Simulation summary

Al ad-cluster of 2 atoms on Ru(0001), minimum-energy configuration found, non-reacted with the surface by RPBE (remark: the same calculation in r2SCAN+rVV10 missed its lab check) => binding energy per atom against isolated adatoms (positive if bound) 0.01 eV, energy to detach one atom as an isolated adatom 0.01 eV, energy per atom relative to the bulk metal -0.59 eV, binding energy per atom against free atoms (positive if bound) 3.74 eV
Fe ad-cluster of 2 atoms on W(110), minimum-energy configuration found, non-reacted with the surface by r2SCAN+rVV10 (remark: this method missed its lab check) => binding energy per atom against isolated adatoms (positive if bound) 0.10 eV, energy to detach one atom as an isolated adatom 0.21 eV, energy per atom relative to the bulk metal 0.27 eV, binding energy per atom against free atoms (positive if bound) 4.61 eV
Rh_3 adsorbed on Cl-covered α-cristobalite SiO2(101) (4.9 Cl/nm²), minimum-energy configuration found, non-reacted with the surface by r2SCAN+rVV10 (remark: this method missed its lab check; rests on an intact structure that is metastable against reacting with the surface; the heaped form may be barely stable, or a saddle) => binding energy per atom against isolated adatoms (positive if bound) 0.86 eV, energy to detach one atom as an isolated adatom 1.61 eV, energy per atom relative to the bulk metal 3.49 eV, binding energy per atom against free atoms (positive if bound) 2.30 eV
a 4-atom Ag cluster on bare TiN(100), lowest form found, unreacted with the surface by GGA-PBEsol (remark: the same calculation in r2SCAN+rVV10 missed its lab check; a larger cell may hold a lower, longer shape) => binding energy per atom against isolated adatoms (positive if bound) 0.58 eV, energy to detach one atom as an isolated adatom 1.01 eV, energy per atom relative to the bulk metal 1.04 eV, binding energy per atom against free atoms (positive if bound) 2.04 eV, energy to split into adsorbed clusters of 2 and 2 atoms 1.44 eV